Relaxed structures from a DFT study of W on Hf's site next to interstitial O in HfZrO4 (Pc); polar orthorhombic phase, Hf and Zr in alternate (001) planes

They can include metastable forms, forms that only their symmetry keeps from distorting, and reference structures, such as a clean host or a free molecule. Many lattices were held, and may come from another functional. Learned potentials proposed many of the starting structures, and made any amorphous part.

A supercell with the defect (23 Hf, 97 O, 1 W and 24 Zr atoms, charge -2, net moment 2 μB), relaxed in HSE06:
145
Lattice="-5.2731 -10.1022 5.0861 -5.25 5.0511 -10.1482 5.2808 -5.0511 -10.1641" pbc="T T T"
Zr -0.13 -1.158 -17.861
O -1.442 -4.868 -16.461
O -1.38 0.191 -16.48
O -0.745 -2.223 -16.266
W -2.368 -1.225 -15.328
Hf -2.436 -6.22 -15.18
Hf 0.044 -3.756 -15.126
O -1.647 -2.666 -14.175
O -3.788 -5.179 -13.97
O -1.102 -5.042 -13.956
O -3.816 -0.266 -14.036
O -1.214 0.072 -13.998
O -4.546 -7.899 -13.44
O -1.92 -7.268 -13.399
O -4.521 -2.86 -13.382
O 0.707 -2.871 -13.286
Zr -2.777 -8.919 -12.674
Zr -0.102 -6.258 -12.672
Zr -5.371 -6.207 -12.679
Zr 2.513 -3.863 -12.689
Zr -2.772 1.079 -12.71
Zr -2.725 -3.668 -12.598
Zr -0.258 -1.217 -12.578
O -2.238 -1.693 -12.191
O -4.049 -10.276 -11.437
O -1.405 -9.918 -11.404
O -4.009 -5.213 -11.412
O 1.262 -5.237 -11.415
O 3.9 -4.865 -11.442
O -1.349 -4.786 -11.401
O -4.087 -0.121 -11.416
O -1.302 0.383 -11.363
O -3.349 -7.897 -10.854
O -5.952 -7.249 -10.862
O -0.726 -7.233 -10.867
O -5.947 -2.199 -10.864
O -3.337 2.211 -10.902
O 1.997 -2.901 -10.813
O -0.507 -2.071 -10.553
O -3.317 -3.005 -10.541
Hf 0.189 -8.925 -10.164
Hf -2.44 -6.191 -10.158
Hf 2.822 -6.218 -10.21
Hf -2.401 -1.195 -10.174
Hf -2.454 -11.286 -10.148
Hf -5.07 -8.948 -10.132
Hf -5.091 -3.892 -10.094
Hf 0.233 -3.881 -10.103
Hf -5.075 1.193 -10.146
O -3.811 -10.272 -8.918
O -1.173 -9.926 -8.89
O -3.847 -5.289 -8.862
O 1.459 -5.237 -8.904
O -6.466 -4.913 -8.854
O -1.185 -4.885 -8.878
O 4.067 -4.837 -8.926
O -3.827 -0.191 -8.893
O -6.439 0.176 -8.871
O -1.202 0.198 -8.861
O 3.355 -7.25 -8.497
O 0.706 -7.913 -8.403
O -7.193 -2.188 -8.354
O -4.515 2.211 -8.409
O -1.922 -12.271 -8.344
O -4.582 -7.967 -8.314
O -7.176 -7.292 -8.334
O -1.933 -7.237 -8.347
O 0.719 -2.915 -8.253
O -1.944 -2.159 -8.253
O -4.62 -2.923 -8.233
Zr -0.132 -11.273 -7.613
Zr -2.784 -8.938 -7.62
Zr 2.505 -8.882 -7.627
Zr -5.416 -6.27 -7.575
Zr -0.136 -6.256 -7.597
Zr -8.041 -3.869 -7.597
Zr -2.8 -3.863 -7.614
Zr 2.497 -3.859 -7.616
Zr -5.411 -1.176 -7.563
Zr -0.17 -1.195 -7.615
Zr -2.819 1.165 -7.588
O 1.25 -5.22 -6.371
O -4.021 -10.308 -6.349
O 1.217 -10.253 -6.344
O -1.398 -9.908 -6.331
O -9.306 -5.227 -6.339
O -4.032 -5.235 -6.323
O -6.684 -4.873 -6.321
O -1.404 -4.866 -6.337
O -4.083 -0.152 -6.314
O -1.422 0.191 -6.321
O 1.831 -7.815 -5.94
O -0.702 -12.277 -5.804
O -3.346 -7.91 -5.797
O -0.727 -7.24 -5.781
O -3.346 -2.858 -5.771
O 1.939 -2.865 -5.784
O -8.618 -2.841 -5.802
O -5.999 -2.212 -5.784
O -0.701 -2.179 -5.762
O -5.934 -7.178 -5.705
O -3.417 2.217 -5.738
Hf 0.196 -13.959 -5.101
Hf -2.443 -11.275 -5.069
Hf -5.066 -8.927 -5.055
Hf 0.211 -8.92 -5.064
Hf -7.712 -6.251 -5.057
Hf -2.45 -6.226 -5.077
Hf -5.09 -3.881 -5.077
Hf 0.204 -3.886 -5.099
Hf -2.47 -1.159 -5.065
O -3.819 -10.277 -3.81
O -1.181 -9.906 -3.808
O -9.085 -5.199 -3.833
O -3.828 -5.242 -3.807
O -6.455 -4.872 -3.794
O -1.197 -4.861 -3.82
O -3.796 -0.143 -3.797
O -1.172 0.174 -3.815
O -1.924 -12.252 -3.25
O -1.923 -7.229 -3.266
O -4.557 -2.88 -3.288
O 0.718 -2.917 -3.289
O -1.934 -2.171 -3.265
O -4.553 -7.926 -3.228
O -7.214 -7.223 -3.223
Zr -0.132 -1.209 -2.559
Zr -2.782 -8.923 -2.517
Zr -5.431 -6.243 -2.527
Zr -0.154 -6.215 -2.549
Zr -2.788 -3.873 -2.546
O -4.05 -10.286 -1.257
O -4.057 -5.237 -1.254
O -1.437 -4.874 -1.256
O -1.412 -9.929 -1.242
O -3.384 -2.84 -0.769
O -0.724 -2.199 -0.768
O -3.344 -7.911 -0.703
O -5.995 -7.256 -0.704
Hf -2.439 -11.307 0.021
Hf -5.087 -8.933 0.007
Hf -2.442 -6.232 0.014
O -3.825 -10.292 1.265
O -3.819 -5.216 1.263
O -4.572 -7.921 1.807
